Calculated properties

At the DFT (r2SCAN) level, Y₃Ni₂Ga₂ (Pbcm, no. 57) shows an average net Bader charge per Y atom of 1.50 e, an average net Bader charge per Ni atom of -1.12 e and an average net Bader charge per Ga atom of -1.13 e.
At the r²SCAN shifted to the HSE06 gap level, LiSrNpO₅ (C2/c, no. 15) shows a RI (long-wavelength limit) of 1.98, a high-frequency dielectric constant of 3.93, a n at 589 nm of 2.05, a Δn (long-wavelength limit) of 0.059, a double refraction for 589 nm light of 0.037 and an Abbe value of 19.
At the r²SCAN shifted to the HSE06 gap level, Cs₂Zr(PO₄)₂ (P3̄m1, no. 164) shows a RI (long-wavelength limit) of 1.62, a high-frequency dielectric constant of 2.62, a n at 589 nm of 1.64, a Δn (long-wavelength limit) of 0.016, a double refraction for 589 nm light of 0.017 and an Abbe value of 52.
At the DFT (r2SCAN) level, LiV₃O₆(TeO₃)₂ (P1̄, no. 2) shows a calculated lowest direct bandgap including spin-orbit interaction of 2.15 eV.
At the r²SCAN with spin–orbit coupling level, LaSc2Co9 (R-3m) shows a magnetic anisotropy energy density of 1.53 MJ/m³, an E_MCA of 0.18 meV per magnetic atom, a μ₀H_a of 4.7 T, a magnetic hardness parameter √(K/(μ₀M_s²)) of 1.68, an upper limit of the energy product of 135 kJ/m³ and a μ₀M_spin of 0.82 T.
According to DFT (r2SCAN), Rb₂Pu₃O₈(TeO₃)₂ (P1̄, no. 2) has a saturation magnetic polarisation Js of 0.062 T.
At the DFT (r2SCAN) level, Pt9Cu2Ag (P4/mmm) shows an unscreened Drude plasma energy of 5.99 eV, a minimum unscreened plasma energy over polarizations of 5.87 eV, a −ε′/ε″ (633 nm) of 0.85, a percentage of solar radiation absorbed by an opaque slab of 22 %, a daylight transmittance of a 10 nm film of 19 % and an energy width ΔE of the hyperbolic window of 0.00 eV.
At the r²SCAN+rVV10 level, Rb3Tl3MgBr8 (R-3m) shows a dNN(Mg–Br) of 2.73 Å, a dNN(Tl–Br) of 3.29 Å and a dNN(Rb–Br) of 3.34 Å.
According to r²SCAN+U+rVV10, orthorhombic CrI₂ has an electric field gradient Vzz at Cr of -4.61 ×10²¹ V/m², a quadrupole asymmetry parameter for chromium of 0.01, an unsigned quadrupole coupling constant (QCC) of Cr of 16.7 MHz and a max. NQR freq. (Cr) of 8.37 MHz.
At the DFT (r2SCAN) level, Hf₃Co₄P₄ (Immm, no. 71) shows an electronic density of states at the Fermi level N(EF) of 0.24 per eV per atom.
According to hybrid DFT (HSE06), KLiMoO4·H2O (Pbca) has a calculated minimum direct energy gap of 6.10 eV and a calculated fundamental gap including spin–orbit effects of 6.08 eV.
At the r²SCAN+rVV10 level, Fr₂RhO₃ (Cmcm, no. 63) shows an average volume per atom of 28 Å³ per atom.
According to DFT (r2SCAN), Y₃AsP₂ (I4/mmm, no. 139) has an E_form of -1.8 eV atom⁻¹.
At the DFT (r2SCAN) level, ScHfRuGa (P4mm, no. 99) shows an E_form of -0.7 eV atom⁻¹.
At the DFT (r2SCAN) level, MgRh₆P₄ (P6̄m2, no. 187) shows a modulus of rigidity of 57.8 GPa, an E-modulus of 160 GPa, a Poisson's ratio of 0.38, a mass density of 8.42 g/cm^3, a bulk modulus under hydrostatic loading of 221 GPa and a universal anisotropy index (5G_V/GR + KV/KR − 6) of 1.1.
According to DFT (r2SCAN), PdSeO₄ (C2/c, no. 15) has a modulus of rigidity of 12.2 GPa, an E-modulus of 30.8 GPa, a Poisson's ratio of 0.26, a mass density of 4.49 g/cm^3, a bulk modulus under hydrostatic loading of 13.8 GPa and a universal anisotropy index (5G_V/GR + KV/KR − 6) of 16.
At the DFT (r2SCAN) level, La₃Y₅O₁₂ (P1, no. 1) shows a bandgap (r2SCAN, SOC not included) of 3.99 eV.
According to r²SCAN with spin–orbit coupling, Cs₂AgGdCl₆ (Fm3̄m, no. 225) has an orbital moment per Gd atom (M ∥ a) of 0.014 μB.
According to r²SCAN+rVV10, Ag₂CdGeTe₂Se₂ (Fmm2, no. 42) has an Ag 4d projected DOS at the Fermi level (states/eV per Ag atom) of 0.002, a Cd 4d projected DOS at the Fermi level (states/eV per Cd atom) of 0.00, a Ge 4s projected DOS at the Fermi level (states/eV per Ge atom) of 0.00, a Ge 4p projected DOS at the Fermi level (states/eV per Ge atom) of 0.00, a Te 5s projected DOS at the Fermi level (states/eV per Te atom) of 0.00 and a Te 5p projected DOS at the Fermi level (states/eV per Te atom) of 0.012.
At the DFT (r2SCAN) level, Mg₂GaSi (Amm2, no. 38) shows an ε″ (interband, 3 eV) of 37 and an ε″ (interband, 5 eV) of 6.2.
At the DFT (r2SCAN) level, Sr₃MgIn₃ (C2/m, no. 12) shows a Sr 4d projected DOS at the Fermi level (states/eV per Sr atom) of 0.62, an In 5s projected DOS at the Fermi level (states/eV per In atom) of 0.026 and an In 5p projected DOS at the Fermi level (states/eV per In atom) of 1.05.
According to DFT (r2SCAN), LiAc4RhO8 (Cmmm) has an energy separation to the next valence band of the same spin of 0.52 eV.
According to DFT (r2SCAN), ScTaO₄ (P2₁/c, no. 14) has a bandgap (r2SCAN, SOC not included) of 3.16 eV.
According to r²SCAN+rVV10, UHfS4 (Imma) has a saturation magnetic polarisation Js of 0.15 T and a spin polarization at EF of 100 %.
According to r²SCAN+rVV10, C₄H₃Cl₂NS (P2₁/c, no. 14) has an average net Bader charge per C atom of 0.26 e, an average net Bader charge per H atom of 0.12 e, an average net Bader charge per N atom of -1.26 e, an average net Bader charge per S atom of 0.33 e and an average net Bader charge per Cl atom of -0.24 e.
According to DFT (r2SCAN), CaPd₂O₄ (I4₁/a, no. 88) has an average volume per atom of 12 Å³ per atom.
At the r²SCAN+U level, Y₅V₂O₁₂ (C2/m, no. 12) shows an energy above the convex hull of 11 meV per atom and a mass density of 5.09 g/cm^3.
According to DFT (r2SCAN), ScTiSnC (P6₃mc, no. 186) has an average net Bader charge per Sc atom of 1.57 e, an average net Bader charge per Ti atom of 1.54 e, an average net Bader charge per Sn atom of -0.95 e and an average net Bader charge per C atom of -2.16 e.
According to DFT (r2SCAN), Tm2Te4O11 (C2/c) has an O 2p orbital occupancy per atom of 5.0 and a barycentre of the filled part of the O 2p band referenced to the valence band edge Ev of -2.70 eV.
According to DFT (r2SCAN), Cs₂CdSn (Cmcm, no. 63) has an average net Bader charge per Cs atom of 0.67 e, an average net Bader charge per Cd atom of -0.30 e and an average net Bader charge per Sn atom of -1.05 e.
According to DFT (r2SCAN), LaRh2B2N (I4/mmm) has a volume-specific absorption cross-section σ_abs/V of a small sphere in H₂O (400–700 nm) of 12 μm²/μm³ and a volume-specific absorption cross-section σ_abs/V of a small sphere in H₂O (700–1350 nm) of 5.3 μm²/μm³.
According to DFT (r2SCAN), TiPdSi (P2₁/m, no. 11) has a dNN(Pd–Si) of 2.38 Å and a dNN(Ti–Si) of 2.60 Å.